Computed values

| formula | space group | system | method | DOS within ~0.4 eV of E_F [states/eV per atom] |
|---|---|---|---|---|
| tetragonal AuAg2In | No. 119 | substitutional Hg impurity at the In site, site fraction 1/8 | OFR2 | 0.313 |
| tetragonal ZrTi6N7 | No. 139 | substitutional Cl impurity at the N site (site 1 of 4), dopant: Cl, 14.3% | HSE12s | 0.353 |
| monoclinic Y4AsP2 | No. 11 | neutral P vacancy, 28-atom simulation cell | r2SCAN-L | 0.666 |
| Pt5TlP | P4/mmm | neutral N interstitial, 28-atom cell | r2SCAN | 0.305 |